the reaction Ru(C2H5)Cp(CO)2* → Ru(CH3CH)Cp(CO)2* + H* on Ru(0001) precovered with 10.1 H per nm², 1.59 nm² cell by rev-vdW-DF2 (remark: the search may have missed a lower arrangement of the layer; further bonds break past the saddle) → r(C···H) of the scissile bond in the transition structure 1.48 Å, TS imaginary mode frequency with a frozen slab (absolute value) 610 1/cm, net Bader charge of the adsorbate at the transition state -0.73 e, ZPE correction to the forward barrier -0.15 eV